## Bi₂ZrHf₃As₂ (No. 156)
DFT (r2SCAN) results
elastic constant C33: 179.1 GPa
elastic constant C44: 99.61 GPa
Poisson's ratio (Hill average): 0.275
longitudinal speed of sound in a polycrystal: 4.160 km/s
transverse speed of sound in a polycrystal: 2.320 km/s
elastic Debye temperature: 272.0 K

## La₅BaSe₈ (No. 82), at the lattice parameters of BaLa₅S₈
DFT (r2SCAN) results
elastic constant C33: 188.1 GPa
elastic constant C44: 40.98 GPa
Poisson's ratio (Hill average): 0.300
longitudinal speed of sound in a polycrystal: 4.832 km/s
transverse speed of sound in a polycrystal: 2.582 km/s
elastic Debye temperature: 294.4 K

## InW₃ (No. 123)
DFT-PBEsol results
elastic constant C33: 259.5 GPa
elastic constant C44: 126.1 GPa
Poisson's ratio (Hill average): 0.320
longitudinal speed of sound in a polycrystal: 4.431 km/s
transverse speed of sound in a polycrystal: 2.281 km/s
elastic Debye temperature: 296.7 K

## Ni₄Ti₃Mg (No. 166)
DFT-PBEsol results
elastic constant C33: 208.1 GPa
elastic constant C44: 51.55 GPa
Poisson's ratio (Hill average): 0.336
longitudinal speed of sound in a polycrystal: 5.912 km/s
transverse speed of sound in a polycrystal: 2.941 km/s
elastic Debye temperature: 415.0 K

## NbTiLaO₆ (No. 163)
DFT-PBEsol results
elastic constant C33: 166.7 GPa
elastic constant C44: 52.75 GPa
Poisson's ratio (Hill average): 0.336
longitudinal speed of sound in a polycrystal: 6.473 km/s
transverse speed of sound in a polycrystal: 3.218 km/s
elastic Debye temperature: 453.8 K

## ReNb₈ (No. 139)
DFT (r2SCAN) results
elastic constant C33: 276.6 GPa
elastic constant C44: 14.53 GPa
Poisson's ratio (Hill average): 0.436
longitudinal speed of sound in a polycrystal: 4.809 km/s
transverse speed of sound in a polycrystal: 1.621 km/s
elastic Debye temperature: 211.3 K

## CaSe (No. 194)
DFT (r2SCAN) results
elastic constant C33: 120.3 GPa
elastic constant C44: 33.72 GPa
Poisson's ratio (Hill average): 0.232
longitudinal speed of sound in a polycrystal: 5.093 km/s
transverse speed of sound in a polycrystal: 3.010 km/s
elastic Debye temperature: 332.7 K

## Sn₂Ta₂S₇Se (No. 156)
rVV10 results
elastic constant C33: 42.26 GPa
elastic constant C44: 11.24 GPa
Poisson's ratio (Hill average): 0.256

## Ta₂CaO₆ (No. 123)
DFT (r2SCAN) results
elastic constant C33: 472.6 GPa
elastic constant C44: 56.98 GPa
Poisson's ratio (Hill average): 0.303
longitudinal speed of sound in a polycrystal: 7.180 km/s
transverse speed of sound in a polycrystal: 3.819 km/s
elastic Debye temperature: 533.9 K

## CsBiS2 (R3m), on the lattice of CsBiSe2
DFT-PBEsol results
elastic constant C33: 49.55 GPa
elastic constant C44: 10.05 GPa
Poisson's ratio (Hill average): 0.229
longitudinal speed of sound in a polycrystal: 2.887 km/s
transverse speed of sound in a polycrystal: 1.713 km/s
elastic Debye temperature: 175.9 K

## PtNiAl₃ (No. 156)
hybrid DFT (HSE06) results
elastic constant C33: 326.7 GPa
elastic constant C44: 87.27 GPa
Poisson's ratio (Hill average): 0.264
longitudinal speed of sound in a polycrystal: 5.945 km/s
transverse speed of sound in a polycrystal: 3.368 km/s
elastic Debye temperature: 454.4 K

## Mg3CoAu2 (P4/mmm)
DFT-PBEsol results
elastic constant C33: 115.0 GPa
elastic constant C44: 65.41 GPa
Poisson's ratio (Hill average): 0.320
longitudinal speed of sound in a polycrystal: 4.071 km/s
transverse speed of sound in a polycrystal: 2.095 km/s
elastic Debye temperature: 277.8 K

## Cu₂Ru₃Ba (No. 191)
DFT (r2SCAN) results
elastic constant C33: 222.2 GPa
elastic constant C44: 59.43 GPa
Poisson's ratio (Hill average): 0.383
longitudinal speed of sound in a polycrystal: 4.572 km/s
transverse speed of sound in a polycrystal: 1.991 km/s
elastic Debye temperature: 259.5 K

## CdHg₂Te₃ (No. 164)
DFT (LDA) results
elastic constant C33: 87.73 GPa
elastic constant C44: 25.97 GPa
Poisson's ratio (Hill average): 0.340
longitudinal speed of sound in a polycrystal: 3.171 km/s
transverse speed of sound in a polycrystal: 1.561 km/s
elastic Debye temperature: 174.6 K

## WMnSrO₆ (No. 149)
hybrid DFT (HSE06) results
elastic constant C33: 122.9 GPa
elastic constant C44: 39.22 GPa
largest spin moment on one atom: 2.755 μB
Poisson's ratio (Hill average): 0.299
longitudinal speed of sound in a polycrystal: 5.503 km/s
transverse speed of sound in a polycrystal: 2.947 km/s

## CdGeS₂ (No. 123)
GAM results
elastic constant C33: 101.7 GPa
elastic constant C44: 32.03 GPa
Poisson's ratio (Hill average): 0.252
longitudinal speed of sound in a polycrystal: 4.595 km/s
transverse speed of sound in a polycrystal: 2.647 km/s
elastic Debye temperature: 313.0 K

## FeNb₆Sb₂ (No. 189)
DFT-PBEsol results
elastic constant C33: 252.5 GPa
elastic constant C44: 69.37 GPa
Poisson's ratio (Hill average): 0.331
longitudinal speed of sound in a polycrystal: 5.547 km/s
transverse speed of sound in a polycrystal: 2.789 km/s
elastic Debye temperature: 357.1 K

## Ga₃Co₄Mo (No. 123)
DFT-PBEsol results
elastic constant C33: 244.4 GPa
elastic constant C44: 146.0 GPa
Poisson's ratio (Hill average): 0.320
longitudinal speed of sound in a polycrystal: 5.967 km/s
transverse speed of sound in a polycrystal: 3.071 km/s
elastic Debye temperature: 451.0 K

## ordered LiBr₀.₅I₀.₅ (No. 123)
DFT (LDA) results
elastic constant C33: 55.84 GPa
elastic constant C44: 17.74 GPa
Poisson's ratio (Hill average): 0.234
longitudinal speed of sound in a polycrystal: 3.572 km/s
transverse speed of sound in a polycrystal: 2.105 km/s
elastic Debye temperature: 248.3 K

## LaKCl₄ (No. 123)
hybrid DFT (HSE06) results
elastic constant C33: 39.70 GPa
elastic constant C44: 8.72 GPa
Poisson's ratio (Hill average): 0.291
longitudinal speed of sound in a polycrystal: 3.982 km/s
transverse speed of sound in a polycrystal: 2.160 km/s
elastic Debye temperature: 232.3 K

## Pt₂Ni₆La₄SiGe₇ (No. 121)
DFT (r2SCAN) results
elastic constant C33: 188.6 GPa
elastic constant C44: 73.51 GPa
Poisson's ratio (Hill average): 0.330

## Al₂CaTe₄ (No. 97)
hybrid DFT (HSE06) results
elastic constant C33: 81.88 GPa
elastic constant C44: 19.08 GPa
Poisson's ratio (Hill average): 0.288

## Pd₃Sc₄ (No. 166)
hybrid DFT (HSE06) results
elastic constant C33: 129.5 GPa
elastic constant C44: 49.82 GPa
Poisson's ratio (Hill average): 0.328
longitudinal speed of sound in a polycrystal: 4.925 km/s
transverse speed of sound in a polycrystal: 2.492 km/s
elastic Debye temperature: 307.2 K

## Hf₂LaKO₆ (No. 123)
DFT-PBEsol results
elastic constant C33: 380.6 GPa
elastic constant C44: 76.72 GPa
Poisson's ratio (Hill average): 0.270
longitudinal speed of sound in a polycrystal: 6.333 km/s
transverse speed of sound in a polycrystal: 3.555 km/s
elastic Debye temperature: 493.8 K